r²SCAN predicts that Mn substituting for Al at the Σ5 (210)[001] symmetric tilt grain boundary in L1_2-Al3Sc (substitutional at the most open Al site, one solute per 1.12 nm²) (remark: not checked against measurements) has a bulk-to-segregation-site energy difference for the solute, substitutional in bulk Al3Sc as reference (negative = exothermic segregation) of -0.58 eV.